Within r2SCAN+SOC, Nb2CuSb3 (space group No. 115) (ε_[001] = -1.5%, uniaxial) is found to have a volume of 19.7 Å³ per atom.
Within rSCAN, SnIn2Pd2 (space group No. 164) is found to have a density of states within about 0.2 eV of the Fermi level of 0.243 states/eV per atom.
Ta2HfC3 (space group No. 164) was studied in DFT (r2SCAN), where its volume equals 13.5 Å³ per atom.
Zn2HgMg2Te5 (space group No. 160) was studied in DFT (LDA), where its formation energy equals -0.50 eV per atom.
Au3SnBi2 (space group I4/mmm) was studied in HSE12s, where its computed band gap equals 0.00 eV.
Within DFT-PBEsol, NiGe (space group No. 59) (remark: without LO-TO splitting) is found to have a highest zone-center phonon frequency of 277 cm⁻¹.
La2Rh3Al (space group R-3m) was studied in PET-OMat-S (machine-learned potential), where its shear modulus (Hill average) equals 40.82 GPa, its Young's modulus (Hill average) equals 108.8 GPa, its elastic constant C11 equals 175.4 GPa, its elastic constant C12 equals 57.84 GPa, its elastic constant C13 equals 71.17 GPa and its elastic constant C33 equals 236.3 GPa.
Sr2TiPtO6 (space group I4/m) was studied in hybrid DFT (HSE06), where its formation energy equals -2.42 eV per atom.
Within r2SCAN+rVV10, AlNi6Ta (space group No. 123) is found to have a volume of 11.4 Å³ per atom.
Ru2SrGeAs (space group No. 107) (biaxially strained by +2% in the (001) plane) was studied in PET-OMat-S (machine-learned potential) (remark: without LO-TO splitting), where its highest zone-center phonon frequency equals 253 cm⁻¹.
Within vdW-DF-cx, FeCaSrBaSe6 (space group No. 216) is found to have a density of states within about 0.2 eV of the Fermi level of 0.853 states/eV per atom, a spin polarisation near the Fermi level of -43.66 % and a largest spin moment on one atom of 2.058 μB.
Within PET-OMAD-S+D3(BJ) (machine-learned potential), ordered Ga0.2Al0.8P (space group No. 119) is found to have a bulk modulus of 87 GPa.
Within PBEsol on HSE06 bands + SOC, Al2GaN3 (space group No. 164) (at 8 GPa) is found to have an electron mobility at 300 K (mean over directions) of 559.4 cm²/(V s), an electron mobility at 300 K (in the basal plane) of 541.6 cm²/(V s), an electron mobility at 300 K (along c) of 594.9 cm²/(V s), a hole mobility at 300 K (mean over directions) of 34.82 cm²/(V s), a hole mobility at 300 K (in the basal plane) of 36.54 cm²/(V s) and a hole mobility at 300 K (along c) of 31.39 cm²/(V s).
Within AM05, Ga3MgCa2 (space group No. 166) (keeping the Ca2MgAl3 lattice) is found to have a computed band gap of 0.00 eV.
Within MS0, SnPb2GeSe8 (space group P2/m) (remark: doubtful: it includes the strain energy of another functional's geometry) is found to have a formation energy of -0.11 eV per atom.
HgZnTe2 (space group I-42d) was studied in PET-MAD-S 1.6+D3(BJ) (machine-learned potential), where its formation energy equals -0.38 eV per atom.
GaCoRe2 (space group No. 216) (keeping the Mn2CoGa lattice) was studied in DFT (LDA), where its density of states within about 0.2 eV of the Fermi level equals 0.656 states/eV per atom, its mean Fermi velocity equals 2.800 10⁵ m/s, its spin polarisation near the Fermi level equals -1.64 % and its largest spin moment on one atom equals 1.117 μB.
GaScCO (space group No. 186) was studied in DFT-PBEsol, where its elastic Debye temperature equals 675.5 K.
Bi4Sn2CdBe (space group No. 82) was studied in hybrid DFT (HSE06), where its computed band gap equals 0.00 eV.
Within MS0, SnCaAg2S4 (space group No. 121) is found to have a volume of 25.9 Å³ per atom.
NiPd2RuGe2 (space group No. 115) (ε_[001] = +1%, uniaxial) was studied in DFT (r2SCAN), where its mean transverse strain equals -0.447 %.
Within r2SCAN+D3(BJ), Cd2Be2Se3S (space group No. 8) is found to have a static dielectric constant of 9.3.
Within PET-OMat-S (machine-learned potential), Sn2CrTiO8 (space group No. 71) is found to have a volume of 11.5 Å³ per atom.
PbPdF6 (space group No. 148) (biaxially strained by +2% in the (0001) plane) was studied in SG4, where its computed band gap equals 1.61 eV.